ZnPb3S4 (Pm-3m) | SCAN (remark: doubtful: it includes the strain energy of another functional's geometry) | energy of mixing from PbS and ZnS in the Fm-3m structure 154.4 meV/atom